Computed values

We ran PBEsol ΔSCF on r²SCAN+rVV10 geometries on a surface Ru atom (bonded to 9 Ru, and to Mo of the adsorbate; 0.1 Å above the adsorbate-free surface's top heavy atom; one of 2 alike) beside the adsorbed product of the step MoCl3* → MoCl2* + Cl* (earlier: MoCl5 dissociates at its bond to Cl, then the fragment gives Cl to the face) on clean Ru(0001) surface (coverage 0.99 per nm²) (remark: its lab check passed, but had no case like this; the product may have lower forms) and found that its core-level Ru 3d5/2 binding energy (from the Fermi level, calibrated to one measured line) is 279.88 eV and its core-level Ru 3d5/2 binding-energy shift (relative to the substrate's own line) is -0.11 eV.
We ran RPBE ΔSCF on r²SCAN+rVV10 geometries on a surface Ru atom (bonded to H, 6 Al and 4 Ru; level with the adsorbate-free surface's top heavy atom) beside intact adsorbed SiH3(NiPr2) on bare RuAl(110) (coverage 1.00 per nm²) (remark: its lab check passed, but had no case like this; its calibration, in a metal, may not carry over; at best metastable, as a reacted form is lower) and found that its core-level Ru 3d5/2 binding energy (from the Fermi level, calibrated to one measured line) is 278.65 eV.